First-principles data

We ran PET-OMat-S (machine-learned potential) on Heusler MnRu2Si (+3% biaxial strain in the (001) plane) and found that its strain energy is 25.62 meV atom⁻¹ and its direction-averaged in-plane stress σ_ip (positive for tension) is 10.40 GPa.
When Co2PtNi in Cmmm (-1.5% uniaxial strain along [001]) is calculated with EAM (force field), the atomic volume is 11.7 A^3/atom.
When LiBiSbCl in R3m (at 1 GPa) is calculated with DFT (LDA), the effective mass of electrons is 0.25 m0.
We ran DFT (r2SCAN) on an atomically thin sheet of FeCl3 (ferric chloride) (remark: doubtful) and found that its hole eff. mass (directional harmonic avg.) is 4.502 m0.
We ran DFT (r2SCAN) on Ti3TaNb4Ru8 in P4mm and found that its average DOS within approximately ±0.4 eV of the Fermi level is 0.719 states/eV per atom.
When C15 TaV2 in Fd-3m (-1% uniaxial strain along [001]) is calculated with DFT (PBEsol), the average DOS within approximately ±0.2 eV of the Fermi level is 1.471 states/eV per atom, the strain energy is 0.510 meV atom⁻¹ and the axial stress under uniaxial loading (tensile positive) is -1.304 GPa.
When SiGe in Ama2 is calculated with MACE-MPA-0 (machine-learned potential), the frequency of the lowest Γ-point optical mode (negative values denote imaginary frequencies) is 83.60 cm-1.
We ran DFT (PBEsol) on PbSi5 in P3m1 and found that its atomic volume is 22.7 A^3/atom.
We ran DFT (r2SCAN) on In (indium) in R-3m (remark: doubtful) and found that its mean nearest-neighbor separation is 3.170 Å.
When an atomically thin sheet of TiSn2S6 (+1.5% biaxial strain in its plane) is calculated with DFT (PBE) (remark: doubtful), the effective mass of electrons is 0.92 m0.
When La2YAlO6 in R-3 is calculated with SevenNet-l3i5 (machine-learned potential), the frequency of the lowest Γ-point optical mode (negative values denote imaginary frequencies) is 86.94 cm-1.
When Sn3Ge5 in P3m1 is calculated with GFN1-xTB (tight binding), the atomic volume is 27.3 A^3/atom.